Simulation summary

- Na2AuAs in Cmcm: HSE06 with spin-orbit coupling E_inv (HSE06, negative for inverted bands) 0.74 eV, HSE06+SOC band gap 0.70 eV, topological energy gap from the HSE06 hybrid functional 0.00 eV
- BiSb2Te3 in P-3m1: HSE06 with spin-orbit coupling E_inv (HSE06, negative for inverted bands) -0.46 eV, HSE06+SOC band gap 0.00 eV, topological energy gap from the HSE06 hybrid functional 0.00 eV
- AgSe in C2/m: HSE06 with spin-orbit coupling E_inv (HSE06, negative for inverted bands) 0.47 eV, HSE06+SOC band gap 0.00 eV, topological energy gap from the HSE06 hybrid functional 0.00 eV
- Bi2SbTe3 in P-3m1: HSE06 with spin-orbit coupling E_inv (HSE06, negative for inverted bands) -0.57 eV, HSE06+SOC band gap 0.00 eV, topological energy gap from the HSE06 hybrid functional 0.00 eV
- SbSiTe3 in R-3: HSE06 with spin-orbit coupling E_inv (HSE06, negative for inverted bands) 0.43 eV, HSE06+SOC band gap 0.43 eV, topological energy gap from the HSE06 hybrid functional 0.00 eV
- B2 silver(I) fluoride: HSE06 with spin-orbit coupling E_inv (HSE06, negative for inverted bands) 2.04 eV, HSE06+SOC band gap 1.18 eV, topological energy gap from the HSE06 hybrid functional 0.00 eV
- Cd2SiTe4 in I-42m: HSE06 with spin-orbit coupling E_inv (HSE06, negative for inverted bands) 2.22 eV, HSE06+SOC band gap 1.95 eV, topological energy gap from the HSE06 hybrid functional 0.00 eV
- Ca3SnSe4 in P4/mmm: HSE06 with spin-orbit coupling E_inv (HSE06, negative for inverted bands) 0.62 eV, HSE06+SOC band gap 0.61 eV, topological energy gap from the HSE06 hybrid functional 0.00 eV
- Sn5Se6 in C2/m: HSE06 with spin-orbit coupling E_inv (HSE06, negative for inverted bands) 0.25 eV, HSE06+SOC band gap 0.00 eV, topological energy gap from the HSE06 hybrid functional 0.00 eV
- GeSbS in C2/m: HSE06 with spin-orbit coupling E_inv (HSE06, negative for inverted bands) 1.32 eV, HSE06+SOC band gap 0.67 eV, topological energy gap from the HSE06 hybrid functional 0.00 eV